First-principles data

1. Na2HgO2 (space group I4/mmm), neutral Na-on-Hg antisite, 25-atom cell, from the pure elements: PBE formation energy E_f 0.89 eV
2. Co1 Ga5 Y1 (space group P4/mmm), neutral gallium vacancy (V_Ga) (12-fold site), 28 atoms per supercell, pure elements as reference: LDA (remark: doubtful: it includes the strain energy of another functional's geometry) formation energy E_f 1.49 eV
3. Ag1 Cu3 Ta2 (space group P3m1), neutral tantalum antisite on the silver site (Ta_Ag), 24 atoms per supercell, pure elements as reference: r2SCAN formation energy E_f 1.25 eV
4. lacunar spinel GaNb4Se8, neutral gallium antisite on the niobium site (Ga_Nb), 26 atoms per supercell, pure elements as reference: MACE-MPA-0 (machine-learned potential) formation energy E_f 1.30 eV
5. Cd1 Mn1 S1 Se1 (space group R3m), neutral selenium vacancy (V_Se), 32 atoms per supercell, pure elements as reference: r2SCAN (remark: doubtful: it includes the strain energy of another functional's geometry) formation energy E_f 2.61 eV
6. CrSiTe3 (space group R-3), neutral Si-on-Te antisite, 30-atom cell, from the pure elements: SevenNet-0 (machine-learned potential) (remark: doubtful: it includes the strain energy of another functional's geometry) formation energy E_f 1.71 eV
7. Cd2 Mg1 O6 Zn3 (space group P3m1), neutral magnesium self-interstitial (Mg_i), 36 atoms per supercell, pure elements as reference: PBE+D4 (remark: doubtful: it includes the strain energy of another functional's geometry) formation energy E_f -1.01 eV
8. O6 Si2 Sn1 (space group C2/c), neutral silicon vacancy (V_Si), 36 atoms per supercell, pure elements as reference: PBEsol (remark: doubtful) formation energy E_f 15.80 eV
9. Hf1 S3 Se1 Zr1 (space group P3m1), neutral selenium self-interstitial (Se_i), 24 atoms per supercell, pure elements as reference: PBE+D3(BJ) formation energy E_f 1.84 eV
10. Hf1 O8 Ti1 Zr2 (space group Immm), neutral oxygen vacancy (V_O) (next to 1 Hf and 2 Zr), 36 atoms per supercell, pure elements as reference: MACE-MPA-0 (machine-learned potential) formation energy E_f 5.14 eV
11. H2 Li1 N1 (space group C2), neutral lithium vacancy (V_Li) (4-fold site), 32 atoms per supercell, pure elements as reference: PET-OMat-S+D3(BJ) (machine-learned potential) formation energy E_f 3.20 eV
12. Cu1 Ge1 La3 Se7 (space group P63), neutral germanium antisite on the selenium site (Ge_Se) (site 1 of 3), 24 atoms per supercell, pure elements as reference: PBE+D3(BJ) (remark: doubtful: it includes the strain energy of another functional's geometry) formation energy E_f 3.01 eV